{"compound": "Bi3NaO4I2", "space_group": "No. 8", "method": "HSE06", "volume [Å³ per atom]": 21.6}